DFT results

## reaction C5H6* → C5H5* + H* on the Al-terminated Al3Ti(110) surface
harmonic transition-state theory on rev-vdW-DF2 results
remark: this method missed its lab check on barriers
log10 of the forward rate constant in s⁻¹ (200 °C): 8.0
log10 of the forward rate constant in s⁻¹ (300 °C): 9.0
log10 of the forward rate constant in s⁻¹ (400 °C): 9.7
log10 of the reaction probability per collision from the gas (300 °C): -1.4

## a-SiO2 (4.1 OH/nm²), reaction [C4H7O2]* + HfCl4 → Cl* + [C4H7O2]HfCl3 at a full inhibitor layer of butanoic acid (bound by nPrCOOH + OH* → C4H7O2* + H2O; 3.4 per nm²), lateral cell area: 1.45 nm²
optB88-vdW//r2SCAN+rVV10 results
remark: not checked against measurements; one patch of a glass that a learned potential made; the separated products may be too high; the slab has a lower form
reaction energy (from the separated reactants to the separated products): 0.61 eV

## an O vacancy with added F near the interface of amorphous Al2O3 on amorphous InGaZnO4, 5.1 Å into the amorphous Al2O3 from interface 1
HSE06 results
remark: one site in one model; a nearby site is lower; a lower state of another sort isn't counted; a lower structure may be missing; not checked against measurements
binding energy (positive if bound) relative to interstitial F 4.2 Å into the amorphous Al2O3 (Fermi level at the VBM of amorphous InGaZnO4): 2.37 eV
binding energy (positive if bound) relative to interstitial F 4.2 Å into the amorphous Al2O3 (Fermi level at mid-gap of amorphous InGaZnO4): 2.37 eV
binding energy (positive if bound) relative to interstitial F 4.2 Å into the amorphous Al2O3 (Fermi level at the CBM of amorphous InGaZnO4): 2.37 eV

## amorphous-phase LaAlO3, reaction La-O + NH3 → La-NH2 + H-O of one molecule with one La-O bond, site: one bond selected for low TS energy, length: 2.79 Å, attacked La neighbours: 6 O, leaving O neighbours: 4 La, angles to the bond at O: 87°, 127°, 130°
r2SCAN on r2SCAN+rVV10 geometries results
remark: barely checked against measurements; a learned potential made the glass; other bonds change too; probably about 0.2 eV too low, to judge by coupled cluster on molecules; the search is unsure in glasses with a metal; the attacked bond doesn't fully break
transition-state energy (relative to the free gas and the empty glass): -0.16 eV
activation barrier (from the molecule's lowest state beside the bond): 0.44 eV

## InGaZnO4 with an amorphous structure, O atom (bonded to 1 In, 1 Ga and 1 Zn; 3.09 Å from the defect) at an O vacancy (charge 0; the missing O was bonded to 2 In and 2 Ga; nearest metals In at 1.6 Å, Ga at 2.0 Å, Ga at 2.4 Å, In at 2.6 Å and Zn at 2.9 Å)
HSE06 on r2SCAN geometries results
remark: such values missed their lab check; a learned potential made the glass
quadrupole coupling C_Q of ¹⁷O: 4.31 MHz

## reactant complex of the gas-phase abstraction Ru(PhEt)(chd) + OH → Ru(cyclo[C(CHCH3)CHCHCHCHCH])(chd) + H2O, doublet; PhEt: ethylbenzene, chd: 1,3-cyclohexadiene
PBE0-D3(BJ)//ωB97X-D3(BJ) results
remark: not checked against measurements
enthalpy at 298 K relative to the separated reactants: -131.9 kJ/mol

## gas-phase dissociative ionization e⁻ + SnMe3(iPr) → SnMe2(iPr) + CH3⁺ + 2 e⁻
PBE0-D3(BJ)//ωB97X-D3(BJ) results
remark: not checked against measurements
thermochemical threshold energy at 0 K: 12.87 eV

## gaseous ZnMe(OSiH3), name: methyl(siloxo)zinc
binary-encounter-Bethe (BEB) theory on Hartree-Fock orbitals with an ωB97M-V threshold results
remark: not checked against measurements
peak total electron-impact ionization cross section: 10.9 Å²
electron energy at the peak of the ionization cross section: 80 eV

## monoclinic HfO2 in P21/c, K in an interstitial position (K_i), lowest-energy structure on the migration pathway
HSE06 results
remark: a rival form or path lies close; not checked against measurements
lowest principal value of the elastic dipole (positive if it expands the crystal) (charge +1, Fermi level at the valence band top): 11.0 eV
middle principal value of the elastic dipole (positive if it expands the crystal) (charge +1, Fermi level at the valence band top): 21.7 eV
highest principal value of the elastic dipole (positive if it expands the crystal) (charge +1, Fermi level at the valence band top): 22.5 eV

## aqueous oxidation of the Si-H bond of Si(SiH3)(PH2)(OH)-H (a cluster model of silicon with phosphorus) by peracetic acid, 3 additional explicit water molecules, 1 M etchant, stepwise oxidation
PBE0-D3(BJ)/SMD//B3LYP-D4 results
remark: this method missed its lab check
Gibbs energy barrier at 25 °C (largest rise from the reactants or any minimum reached first): 94.6 kJ/mol
log10 of the Eyring rate per bond in s⁻¹ (25 °C, 1 mol/L of etchant): -3.8

## otherwise H-passivated Ge(001)-2×1 surface, reaction Cl* + H* → HCl(g) (recombinative desorption) at the two atoms of one dimer (Ge-Cl and Ge-H), 2.56 nm² slab cell
HSE06-D3(BJ)//r2SCAN+rVV10 results
remark: r2SCAN+rVV10 missed its lab check on barriers; a lower path may exist; no saddle was found
activation barrier: 2.08 eV

## a-Al2O3 (7.2 OH/nm²), N atom (bonded to 2 C, and to Al of the surface) of intact adsorbed pyridine, 0.90 nm⁻² coverage
r2SCAN+rVV10 results
remark: one small patch, and a learned potential made the glass; the surface is metastable, as it has a lower form
bond length N-C: 1.34 Å
bond length N-Al (to the surface): 2.04 Å
height above the adsorbate-free surface's top heavy atom: 0.1 Å